Q: What does HSE give for a neutral Zn-on-Mg antisite defect (next to 7 Mg, 1 Y and 6 Zn) in Zn$_5$YMg$_7$ (Cm, No. 8) (26-atom host supercell, chemical potentials taken from the elemental phases) (remark: doubtful: it includes the strain energy of another functional's geometry)?
A: The defect formation enthalpy ΔH$_f$ is 0.1 eV.

Task: estimate the HSE result for neutral B at an interstitial site in CsCl-type PdCa (32-site supercell, μ_Ca at the Ca-rich limit) (remark: doubtful: it includes the strain energy of another functional's geometry).
Answer: defect formation enthalpy ΔH$_f$ 1.8 eV